* AlN (aluminum nitride) [P63mc], cleavage fracture on a (10-10) plane decorated with Sc_Al substitutional defects, wurtzite, 1.62 Sc atoms/nm² (1 per 4 primitive surface cells), charge-neutral supercell, cleavage across an interlayer spacing of 1.79 Å, both faces terminated by Al and N, Sc in the bulk before cleavage: r2SCAN meta-GGA (remark: on a k-mesh that may miss the band edges) calculated energy gap Eg with any defect-induced states included 4.92 eV
* Σ29 (730)[001] symmetric tilt grain boundary in diamond-cubic Si: HSE06 hybrid DFT (remark: from thin grains and few k-points, so it can be tenths of an eV off) calculated bandgap 1.37 eV, highest occupied level relative to the bulk VBM -0.11 eV, lowest unoccupied level minus the bulk CBM 0.13 eV
* Σ7 (321)[-111] symmetric tilt grain boundary in diamond-cubic C: HSE06 hybrid DFT (remark: from thin grains and few k-points, so it can be tenths of an eV off; the cell has a built-in field) calculated bandgap 5.11 eV, highest occupied level relative to the bulk VBM -0.14 eV, lowest unoccupied level minus the bulk CBM -0.39 eV
* Σ7 (111) twist grain boundary in diamond-cubic Ge: HSE06 hybrid DFT (remark: from thin grains and few k-points, so it can be tenths of an eV off; may depend on the cell's size) calculated bandgap 0.66 eV, highest occupied level relative to the bulk VBM -0.03 eV, lowest unoccupied level minus the bulk CBM -0.09 eV